At the r2SCAN+rVV10 level, the band of the O-H stretch of hydrogen-bonded OH bonded to two Al (one mode per cell) at the reacting site after the step O-H* + RuCp2 → O-Ru(C5H5)* + CpH on hydroxylated α-Al2O3(0001) with a bridging OH density of 15.3 nm⁻² (cell area 1.4 nm²) (remark: such values missed their lab check in r2SCAN+rVV10; the product may have lower forms; rough for a hydrogen-bonded group) shows a Morse estimate of the anharmonic vibrational wave number of 3544 cm⁻¹. According to r2SCAN+rVV10, the band of the O-H stretch of weakly hydrogen-bonded OH bonded to Mg and Si (one mode per cell) at the reacting site after the step Mg-O-H* + HfCl4 → Mg-O-HfCl3* + HCl (earlier: MgCp2 binds at O-H and loses Cp as CpH, then H2O replaces the grafted group's Cp with OH, releasing CpH) on alpha-cristobalite SiO2 (101) surface carrying 4.9 × 10¹⁴ single silanols/cm² (cell area 1.6 nm²) (remark: such values missed their lab check in r2SCAN+rVV10; the product may have lower forms; rough for a hydrogen-bonded group) has a Morse estimate of the anharmonic vibrational wave number of 3380 cm⁻¹. At the r2SCAN+rVV10 level, the band of the O-H stretch of hydrogen-bonded OH bonded to two Hf (4 modes per cell) on hydroxylated (001)-oriented monoclinic HfO2 surface with 7.6 × 10¹⁴ bridging OH/cm² (cell area 1.1 nm²) (remark: such values missed their lab check in r2SCAN+rVV10; rough for a hydrogen-bonded group) shows a Morse estimate of the anharmonic vibrational wave number of 3209 cm⁻¹. At the r2SCAN+rVV10 level, the band of the symmetric N-H stretch of weakly hydrogen-bonded NH2 bonded to Hf and Si (the lower in wavenumber of 2 such; one mode per cell) at the reacting site before the step N-HfCl(NH2)2* + NH3 → N-Hf(NH2)3* + HCl (earlier: HfCl4 binds at N-H and loses Cl as HCl, then NH3 replaces the grafted group's Cl with NH2, releasing HCl (twice)) on β-Si3N4(0001) surface terminated with 6.0 NH2 and 6.0 NH per nm² (cell area 1.5 nm²) (remark: such values missed their lab check in r2SCAN+rVV10; rough for a hydrogen-bonded group) shows a Morse estimate of the anharmonic vibrational wave number of 3220 cm⁻¹.